Calculated properties

Crystal & Case & Functional & Remark & Result \\
\hline
vitreous Al2SiO5 & reaction Si-O + H2 → Si-H + H-O of one molecule with one Si-O bond, at one Si–O–Al linkage of 113° chosen for a low-energy product, scissile bond 1.61 Å, 4 O around the attacked Si, 1 Si and 1 Al around the leaving O & r2SCAN+rVV10 & barely checked against measurements; a learned potential made the glass; other bonds change too; probably about 0.2 eV too low, to judge by coupled cluster on molecules; the search is unsure in glasses with a metal; the highest of 2 saddles & transition-state energy (relative to the free gas and the empty glass) 1.66 eV; activation barrier (from the molecule's lowest state beside the bond) 1.84 eV \\
vitreous GeS2 & reaction S-S + CH3OH → S-OCH3 + H-S of one molecule with one S-S bond, lowest located in a site search for this bond type & rev-vdW-DF2 on r2SCAN+rVV10 geometries & barely checked against measurements; a learned potential made the glass; probably about 0.2 eV too low, to judge by coupled cluster on molecules; a higher saddle may lie on the way & transition-state energy (relative to the free gas and the empty glass) 2.06 eV \\
amorphous MgSiO3 & reaction Mg-O + NH3 → Mg-NH2 + H-O of one molecule with one Mg-O bond, at one 1.88 Å bond picked for a low product, with the attacked Mg bonded to 4 O, and the leaving O to 1 Si and 2 Mg at angles of 118° and 119° to the bond & r2SCAN+rVV10 & barely checked against measurements; a learned potential made the glass; other bonds change too; probably about 0.2 eV too low, to judge by coupled cluster on molecules; the search is unsure in glasses with a metal; the attacked bond doesn't fully break & transition-state energy (relative to the free gas and the empty glass) 0.99 eV; activation barrier (from the molecule's lowest state beside the bond) 2.21 eV \\
vitreous Hf2Si2O5N2 & reaction Si-N + H2 → Si-H + H-N of one molecule with one Si-N bond, at one 1.68 Å bond picked as typical, with the attacked Si bonded to 2 O and 2 N, and the leaving N to 2 Si and 1 Hf at angles of 126° and 134° to the bond & r2SCAN on r2SCAN+rVV10 geometries & barely checked against measurements; a learned potential made the glass; probably about 0.2 eV too low, to judge by coupled cluster on molecules; the search is unsure in glasses with a metal; the attacked bond doesn't fully break; a higher saddle may lie on the way & transition-state energy (relative to the free gas and the empty glass) 2.84 eV; activation barrier (from the molecule's lowest state beside the bond) 1.80 eV \\
vitreous GeSe & reaction Ge-Ge + H2O → Ge-OH + H-Ge of one molecule with one Ge-Ge bond, breaking one 2.65 Å bond picked to give a low-energy transition state, where the target Ge bonds to 2 Se and 2 Ge and the outgoing Ge to 2 Se and 2 Ge, making angles of 99°, 108° and 140° with the bond being broken & r2SCAN+rVV10 & barely checked against measurements; a learned potential made the glass; probably about 0.2 eV too low, to judge by coupled cluster on molecules; the highest of 2 saddles & transition-state energy (relative to the free gas and the empty glass) 0.86 eV; activation barrier (from the molecule's lowest state beside the bond) 0.82 eV \\
clean Si(111)-(2×2) with adatoms & reaction Sb(CH3)3(g) → Sb(CH3)2* + CH3* (dissociative adsorption; Sb(CH3)2 goes to the Si rest atom and CH3 to the Si adatom) at an adatom and the nearest rest atom (bare Si and bare Si), in-plane supercell area 1.54 nm² & RPBE//r2SCAN+rVV10 & r2SCAN+rVV10 missed its lab check on barriers; a spin crossing wasn't calculated; the path was followed in a higher electronic state & transition-state energy (relative to the separated reactants) 0.68 eV; reverse barrier 2.30 eV \\
vitreous As2Se3 & reaction Se-Se + H2O → Se-OH + H-Se of one molecule with one Se-Se bond, at one 2.46 Å bond picked for a low transition state, with the attacked Se bonded to 1 As and 1 Se, and the leaving Se to 1 As and 1 Se at an angle of 80° to the bond & PBE0-D3(BJ) on r2SCAN+rVV10 geometries & barely checked against measurements; a learned potential made the glass; probably about 0.2 eV too low, to judge by coupled cluster on molecules & transition-state energy (relative to the free gas and the empty glass) 1.22 eV; activation barrier (from the molecule's lowest state beside the bond) 1.40 eV \\
vitreous Si2N2O & reaction Si-N + H2S → Si-SH + H-N of one molecule with one Si-N bond, for one typical Si–N bond of length 1.75 Å, Si bound to 1 O and 3 N, departing N bound to 3 Si, Si–N–Si angles of 87° and 134° to this bond & r2SCAN+rVV10 & barely checked against measurements; a learned potential made the glass; probably about 0.2 eV too low, to judge by coupled cluster on molecules; the attacked bond doesn't fully break & transition-state energy (relative to the free gas and the empty glass) 3.75 eV; activation barrier (from the molecule's lowest state beside the bond) 3.71 eV \\
organosilicate glass (SiCOH) with CH2 as a quarter of its bridges (modelled as Si32C16O48H32) & reaction Si-C + CH3OH → Si-OCH3 + H-C of one molecule with one Si-C bond, at one 1.86 Å bond picked for a low transition state, with the attacked Si bonded to 3 O and 1 C, and the leaving C to 2 H and 2 Si at angles of 110°, 110° and 112° to the bond & rev-vdW-DF2 on r2SCAN+rVV10 geometries & barely checked against measurements; the glass is a bond-switching model; probably about 0.2 eV too low, to judge by coupled cluster on molecules & transition-state energy (relative to the free gas and the empty glass) 1.28 eV; activation barrier (from the molecule's lowest state beside the bond) 1.68 eV \\
silicon-rich amorphous SiN:H containing 13 at.% hydrogen (modeled as Si52N56H16) & reaction Si-H + HCl → Si-Cl + H2 of one molecule with one Si-H bond, attack at Si bearing 1 H and 3 N, leaving H attached to 1 Si, at one 1.48 Å bond selected for a low-energy TS & rev-vdW-DF2 on r2SCAN+rVV10 geometries & barely checked against measurements; the glass is a bond-switching model; probably about 0.2 eV too low, to judge by coupled cluster on molecules & transition-state energy (relative to the free gas and the empty glass) 0.72 eV; activation barrier (from the molecule's lowest state beside the bond) 1.06 eV \\
amorphous SiOCN with 11 at.% H (Si40O40N18C10H14 model) & reaction Si-N + H2S → Si-SH + H-N of one molecule with one Si-N bond, for one typical Si–N bond of length 1.81 Å, Si bound to 2 O and 2 N, departing N bound to 3 Si, Si–N–Si angles of 106° and 127° to this bond & r2SCAN on r2SCAN+rVV10 geometries & barely checked against measurements; the glass is a bond-switching model; probably about 0.2 eV too low, to judge by coupled cluster on molecules & transition-state energy (relative to the free gas and the empty glass) 2.45 eV; activation barrier (from the molecule's lowest state beside the bond) 2.52 eV \\
vitreous ZrSiO4 & reaction Si-O + H2 → Si-H + H-O of one molecule with one Si-O bond, for cleavage of one 1.67 Å bond chosen for its low final-state energy, with attack on Si bound to 4 O and the leaving O bridging 1 Si and 2 Zr at 98° and 105° to the cleaved bond & r2SCAN on r2SCAN+rVV10 geometries & barely checked against measurements; a learned potential made the glass; probably about 0.2 eV too low, to judge by coupled cluster on molecules; the search is unsure in glasses with a metal & transition-state energy (relative to the free gas and the empty glass) 1.84 eV; activation barrier (from the molecule's lowest state beside the bond) 1.81 eV \\
hydrogenated a-SiCN containing 21 atom % H (Si46N32C26H28 supercell) & reaction Si-C + H2 → Si-H + H-C of one molecule with one Si-C bond, local geometry of one 2.03 Å bond selected for an energetically low transition state: target Si linked to 2 N and 2 C, outgoing C to 4 Si with back bonds at 112°, 121° and 131° to the reacting bond & r2SCAN on r2SCAN+rVV10 geometries & barely checked against measurements; the glass is a bond-switching model; other bonds change too; this glass's gap and easiest reactions may be those of defects; probably about 0.2 eV too low, to judge by coupled cluster on molecules & transition-state energy (relative to the free gas and the empty glass) 1.47 eV; activation barrier (from the molecule's lowest state beside the bond) 1.30 eV \\
amorphous Nb2O5 & reaction Nb-O + CH3OH → Nb-OCH3 + H-O of one molecule with one Nb-O bond, at one 2.15 Å bond picked as typical, with the attacked Nb bonded to 6 O, and the leaving O to 3 Nb at angles of 118° and 131° to the bond & rev-vdW-DF2 on r2SCAN+rVV10 geometries & barely checked against measurements; a learned potential made the glass; other bonds change too; probably about 0.2 eV too low, to judge by coupled cluster on molecules; the search is unsure in glasses with a metal; the attacked bond doesn't fully break & transition-state energy (relative to the free gas and the empty glass) 1.93 eV \\
amorphous GeSe2 & reaction Ge-Se + H2O → Ge-OH + H-Se of one molecule with one Ge-Se bond, at one 2.4 Å bond picked as typical, with the attacked Ge bonded to 4 Se, and the leaving Se to 2 Ge at an angle of 101° to the bond & r2SCAN+rVV10 & barely checked against measurements; a learned potential made the glass; probably about 0.2 eV too low, to judge by coupled cluster on molecules; the highest of 2 saddles & transition-state energy (relative to the free gas and the empty glass) 0.99 eV; activation barrier (from the molecule's lowest state beside the bond) 1.39 eV \\
vitreous LaAlO3 & reaction Al-O + H2S → Al-SH + H-O of one molecule with one Al-O bond, at one 1.73 Å bond of the attacked AlO4 unit, selected for low transition-state energy, the leaving O bound to 2 Al and 1 La at 114° and 138° from the bond & r2SCAN+rVV10 & barely checked against measurements; a learned potential made the glass; other bonds change too; probably about 0.2 eV too low, to judge by coupled cluster on molecules; the search is unsure in glasses with a metal; the attacked bond doesn't fully break; includes a lasting rearrangement of the glass & transition-state energy (relative to the free gas and the empty glass) 1.06 eV \\